Computed values

According to PBEsol, the band of the rock of CH3 bonded to N (the 3rd highest in wavenumber of 3 such; 2 modes per cell) at the reacting site after the step N-H* + Mo(NtBu)2(NMe2)2 → N-Mo(NtBu)2(NMe2)* + HNMe2 on NH2/NH-terminated β-Si3N4(0001) (6.0 NH2 nm⁻², 6.0 NH nm⁻²) (1.5 nm² per periodic cell) (remark: not checked against measurements; the product may have lower forms; rough, from few k-points) has an in-plane IR intensity per cell (x + y) of 3.2 km/mol. At the ωB97M-V/C-PCM//B3LYP-D4 level, the aqueous Ga–P oxidation reaction between H2O2 and the Ga(OH)2(H2O)–PH2 molecular cluster model of GaP (explicit solvation by 3 extra waters, 1 molar etchant, oxidation in more than one elementary step) (remark: this method missed its lab check; probably too high, as this functional overestimates saddles with a long O-O bond; the metal has fewer neighbors than in many solids, so may react far more easily than its film; the metal may hold too few waters; ωB97M-V's barriers on metals are below measured ones) shows a free energy of activation ΔG_act (25 °C, max. rise from reactants or any prior minimum) of 99.0 kJ mol⁻¹ and a log10 of the Eyring rate constant per bond (s⁻¹) at 25 °C and 1 M etchant of -4.5. According to ωB97M-V on a saddle from the learned potential OrbMol-v2, the gas-phase oxidative addition Ru(CH3)Cp(CO) + CH4 → RuH(CH3)2Cp(CO) (remark: not checked against measurements; DFT didn't confirm this saddle) has a relative electronic energy of the singlet TS for step 1 of 2 (separated reactants taken as zero) of -10.6 kJ mol⁻¹. According to DD-PBE0 on HSE06 geometries, Ga on Al's site next to a vacancy of N in wurtzite AlN [P63mc] (charge -2, spin 1/2, about Cs symmetry, nucleus: Ga with 3 N at 2.03 to 2.06 Å, part of the defect, 2.75 Å from the atom with the most spin) has a C_Q(⁶⁹Ga) of -33.6 MHz and a spin density integrated over the atom's Voronoi cell of 0.053 electrons. At the r2SCAN+rVV10 level, the reaction SiCl3* → SiCl2* + Cl* (further dissociation; following Si2Cl6 → SiCl3* + SiCl3*; the grafted Si is bonded to one Ge of the surface; SiCl3 = trichlorosilyl) on bare Ge(100), with buckled dimers (p(2×2)) (1.28 nm² cell) (remark: the saddle may be that of another motion) shows a d(Cl–Ge) at the TS (bond formed) of 2.22 Å, a d(Si–Ge) at the TS (bond formed) of 3.91 Å, a d(Si–Cl) at the TS (bond cleaved) of 4.20 Å and a lower bound on ν_imag at the transition state of 28 cm^-1. At the r2SCAN level, an In atom (with a share of the trapped electrons; neighbours O at 2.15, 2.16, 2.35 and 2.35 Å; nearest metal Zn at 2.96 Å; 1.63 Å from the defect) at an O vacancy with one H 3.8 Å away (charge -1; as H on metal; the missing O was bonded to 1 Ga and 2 Zn; the metals nearest to the vacant site are In at 1.6 Å, In at 1.8 Å, Zn at 1.9 Å, Zn at 3.5 Å and In at 3.6 Å) in amorphous In-Ga-Zn-O (In:Ga:Zn = 5:1:3) (remark: such values missed their lab check, which had only other elements; a learned potential made the glass; it may ionize in a larger cell; metals trap two of the electrons, and in HSE06 such forms are almost never as stable as charge +1) shows an indium-115 quadrupolar coupling C_Q of 155 MHz and an asymmetry parameter η of the electric field gradient tensor of 0.39. According to PBEsol ΔSCF on r2SCAN+rVV10 geometries, an F atom (in F5W; bonded to W, and to Al of the surface; F-W 2.12 Å, F-surface Al 1.78 Å) of reacted WF6 (split into F5W (on Al and O) and F (on Al)) on bare a-Al2O3 (coverage 0.90 × 10¹⁴ cm⁻²) (remark: not checked against measurements; one small patch, and a learned potential made the glass; other products may be lower; less sure, as electrons probably drifted into a level that the hole pulls down) has an E_B(F 1s) − E_B(F 1s, F bonded to W in WF6 gas) of -0.77 eV. According to HSE06 on r2SCAN geometries, an O atom (neighbours Zn at 2.05 Å (which has 5 O), In at 2.18 Å (5 O), In at 2.25 Å (6 O), In at 2.31 Å (5 O); 3.13 Å from the defect) at an O vacancy with one H 2.0 Å away (charge 0; as H on metal; the missing O was bonded to 2 In and 2 Zn; the metals nearest to the vacant site are Zn at 1.9 Å, In at 2.0 Å, In at 2.2 Å, Zn at 3.0 Å and Zn at 3.3 Å) in amorphous indium zinc oxide with an atomic In:Zn ratio of 1:2 (remark: not checked against measurements; a learned potential made the glass; it may ionize in a larger cell; this form is never the stable one in HSE06) has a Fermi contact coupling A_iso of ¹⁷O of -41.0 MHz, a smallest-magnitude ¹⁷O A-tensor principal component of -32.7 MHz, a principal ¹⁷O HFCC (middle in magnitude) of -33.0 MHz and a principal ¹⁷O hyperfine coupling constant of largest magnitude of -57.3 MHz. At the LAK on r2SCAN geometries level, an O atom (bonded to 2 In and 1 Ga at 1.84 to 2.30 Å) in amorphous In-Ga oxide (In:Ga = 1:2) (defect-free, quenched sample 4) (remark: such values missed their lab check; a learned potential made the glass) shows an electric quadrupole coupling constant C_Q of the O-17 nucleus of -3.66 MHz. At the r2SCAN ΔSCF on r2SCAN+rVV10 geometries level, a Ga atom (in CH3Ga; bonded to C, and to 4 O of the surface) of the adsorbed product of the step O-H* + O-GaMe2* → (O)2GaMe* + CH4 (earlier: GaMe3 binds at O-H and loses Me as CH4) on hydroxylated β-Ga2O3(010), with 5.8 terminal OH and 5.8 bridging OH per nm² (coverage 0.73 per nm²) (remark: its lab check passed, but had no case like this; the product may have lower forms) shows a ΔBE(Ga 2p3/2) vs. the substrate peak of -0.34 eV, a Ga 2p3/2 initial-state shift vs. the substrate line of -0.41 eV and a core-hole screening contribution to the Ga 2p3/2 BE shift relative to the substrate signal of 0.07 eV. At the HSE06 ΔSCF on r2SCAN geometries level, a Ga atom (neighbours O at 1.84, 1.84 and 1.88 Å; H at 1.65 Å; nearest metal In at 3.18 Å; 1.65 Å from the defect) at an O vacancy holding two H (charge 0; as two H on metals; the missing O was bonded to 2 In, 1 Ga and 1 Zn; nearest metals Zn at 1.7 Å, Ga at 2.0 Å, In at 2.8 Å, In at 2.8 Å and In at 3.2 Å) in amorphous In-Ga-Zn oxide (In:Ga:Zn = 3:2:1) (remark: not checked against measurements; a learned potential made the glass; includes a lasting rearrangement of the glass) shows an E_B(Ga 2p) − ⟨E_B(Ga 2p, defect-free film)⟩ of 0.05 eV. According to transition-state theory on RPBE, a single Pt adatom on Ru(0001) under 3% of biaxial tension (remark: not checked against measurements; the prefactor is assumed, and may be tenfold off) has a site-to-site jump frequency per path along the easiest direction at 25 °C of 1.8e+06 s⁻¹, a site-to-site jump frequency per path along the easiest direction at 100 °C of 4.6e+07 s⁻¹, a site-to-site jump frequency per path along the easiest direction at 250 °C of 2e+09 s⁻¹ and a site-to-site jump frequency per path along the easiest direction at 400 °C of 1.8e+10 s⁻¹. At the rev-vdW-DF2 level, an overlayer of CH3 on Al-terminated Ni2Al3(10-11) (slab cell with a surface area of 1.21 nm²) (remark: not checked against measurements) shows an average adsorption energy per adsorbate at a coverage of 10.8 nm⁻² (negative if bound) of -1.93 eV. At the HSE06 ΔSCF on r2SCAN+rVV10 geometries level, a surface Cu atom (bonded to O, and to Cl of the adsorbate; 0.5 Å below the adsorbate-free surface's top heavy atom) beside reacted AlMe2Cl (split into CH3AlCl (on Cu and O) and CH3O (with O from the slab, with no bond to the surface)) on pristine Cu2O (111) facet (coverage 0.81 × 10¹⁴ cm⁻²) (remark: its lab check passed, but had no case like this; another termination may be more stable; the surface is metastable, as it has a lower form; its calibration, in a metal, may not carry over; other products may be lower; less sure for a transition metal in a compound) shows a Cu 2p3/2 binding energy (referenced to the vacuum level of the adsorbate-free surface, calibrated to one measured line) of 938.07 eV. According to RPBE, a single Cr adatom on bare TiC(100) (remark: the same calculation in r2SCAN+rVV10 missed its lab check on barriers) has an adatom migration barrier for hopping in the most favorable direction of 0.157 eV. According to PBEsol on rescaled r2SCAN geometries, a free-standing 0.21 nm thick (100) film of Mo2N [I4_1/amd] (thickness of 1 atomic plane) (remark: not checked against measurements) has an energy per atom relative to the bulk crystal at 0 K of 1.879 eV per atom and a (E − E_bulk)/A at 0 K (A the nominal surface area) of 2.71 J/m². According to HSE06 at r2SCAN's lattice, C on O's site next to Y on Hf's site in HfO2 [Pca21] (charge -1, at a 4-fold site of O, C1 symmetry, local vibrational mode: the only one, an asymmetric Hf-C-Hf stretch) (remark: its lab check passed, but had no case like this) has a harmonic vibrational wavenumber of 866 cm^-1. At the level of a collision-limit estimate on PBE0-D3(BJ), the gas-phase reaction HfF(OMe)3 → Hf(OMe)3 + F (remark: not checked against measurements) shows an upper-bound log10 k(p→∞) at 200 °C, with k in s⁻¹ of -53.3, an upper-bound log10 k(p→∞) at 300 °C, with k in s⁻¹ of -40.8 and an upper-bound log10 k(p→∞) at 400 °C, with k in s⁻¹ of -32.1. According to r2SCAN with HSE06 band edges, Co_Al in ordered Ga0.875Al0.125As [F-43m] (ordered alloy, elemental reference states for all atomic chemical potentials) (remark: not checked against measurements) has an E_form (E_F at midgap) of 1.62 eV and a most stable charge state with the Fermi level at midgap of -1 e. According to HSE06, the (Y_Zr–Nb_Zr) defect complex in monoclinic ZrO2 [P2_1/c] (charge +1, spin 1/2, about C1 symmetry, nucleus: Zr with 7 O at 2.07 to 2.19 Å, 2.19 Å from the atom with the most spin) has a quadrupolar coupling constant of ⁹¹Zr of -26.8 MHz, a η_Q of 0.49, a spin density integrated over the atom's Voronoi cell of -0.014 electrons, a local s-channel spin population (PAW-sphere projection) of -0.002 electrons, a PAW-sphere p spin population of the atom of -0.001 electrons and an integrated d spin density inside the atomic PAW sphere of -0.011 electrons. At the r2SCAN+rVV10 level, a perovskite cell of 8 BaTiO3 units with co-substitution of 4 Ba by La and 4 Ti by Ga (single SQS, unstressed, space group Cc (No. 9)) (remark: not checked against measurements) shows an O contribution to the valence band maximum of 0.97, a CBM Ti fraction of 0.87 and a CBM O fraction of 0.09. According to r2SCAN with a full core hole, an O atom (neighbours Ga at 1.82 Å (which has 4 O), Ga at 1.89 Å (5 O), Zn at 1.97 Å (5 O)) in amorphous In-Ga-Zn-O (In:Ga:Zn = 1:3:2) (pristine structure from quench run 6, 1 eV line broadening, absolute energy scale set by the measured peak of ZnO) (remark: not checked against measurements; a learned potential made the glass) has an O K-edge XANES peak height (absolute cross section, peak 1 of 3) of 1.25 Mb, a cross section at the 2nd of 3 maxima in the O K-edge NEXAFS of 0.51 Mb and a σ_peak (O K-edge XAS, peak 3 of 3) of 0.63 Mb. At the r2SCAN with HSE06 band edges level, iridium on the bismuth site in ferroelectric SBT (remark: such peaks were too low in GaN) shows an emission peak energy for radiative hole capture in charge state 0 of 1.27 eV. According to optB88-vdW//rev-vdW-DF2, the reaction HCOOH* → HCO* + OH* on Ir(111) precovered with 7.8 CO per nm² (1.03 nm² cell) (remark: not checked against measurements; the layer rearranges into a higher form than its reference, and a lower one may exist) has a surface reaction energy ΔE, each adsorbate in its own cell of 0.47 eV.